Simulation summary

Within r2SCAN, F on O's site in InGaZnO4 (P2/m) (Ga and Zn ordered in rows, charge +1, on the O site with 1 Zn at 1.98 Å and 3 In at 2.15 to 2.17 Å) is found to have a Bader effective charge of an individual Zn atom at a distance of 2.2 Å from the defect center of 1.34 e, an average net Bader charge of 3 indium atoms at a distance of 2.3 Å from the defect centre of 1.95 e, an average net Bader charge of 3 oxygen atoms at a distance of 2.8 Å from the defect centre of -1.28 e, a Bader effective charge of an individual O atom at a distance of 2.9 Å from the defect center of -1.30 e, an average net Bader charge of 2 oxygen atoms at a distance of 3.0 Å from the defect centre of -1.30 e and an average net Bader charge of 5 oxygen atoms at a distance of 3.3 Å from the defect centre of -1.29 e.

The Ag_Zn–V_O complex in ZnO (charge -1, atom: Zn with 3 O at 2.00 to 2.02 Å and 1 Ag at 2.55 Å, 1.8 Å from the defect) was studied in r2SCAN, where its Zn Bader charge q (ground state) equals 1.00 e and its change in Zn Bader charge relative to the perfect crystal equals -0.27 e.

one Zn atom on free-standing graphene with a six-atom hole (one ring) whose 6 rim atoms are replaced by N (where it lands) was studied in r2SCAN+rVV10, where its QTAIM charge of Zn equals 1.23 e, its m_Hirshfeld(Zn) equals 0.00 μB, its total spin magnetic moment equals 0 μB and its d_min(Zn–N) equals 1.96 Å.